| Compound | Case | Functional | Remark | Result |
|---|---|---|---|---|
| bond-switching model of amorphous SiO<sub>2</sub> at normal density | one triplet O2 molecule, at one cell's bottleneck, in a ring of 7 Si and 7 O atoms, centred 2.44 Å from the nearest atom of the undisturbed glass, closest contact O to O 2.51 Å, at the transition state | r2SCAN+rVV10 | the glass is a bond-switching model; the search can miss sites where the gas takes an electron or reacts | net charge of the molecule from Bader analysis -0.03 e; spin population on the molecule normalised to that of the free molecule 0.98; molecular bond length 1.225 angstrom; Δr<sub>max</sub> of the host atoms 0.16 angstrom; E<sub>strain</sub> (glass) 0.09 eV |
| porous organosilicate glass (SiCOH) with two methyl groups to three Si (modelled as Si27C18O45H54) | one NH3 molecule, at one cell's lowest site, centred 2.71 Å from the nearest atom of the undisturbed glass, closest contact H to H 2.30 Å, at rest | r2SCAN+rVV10 | the glass is a bond-switching model | net charge of the molecule from Bader analysis 0.00 e; largest bond distance within the molecule 1.021 angstrom; Δr<sub>max</sub> of the host atoms 0.21 angstrom; E<sub>strain</sub> (glass) 0.02 eV |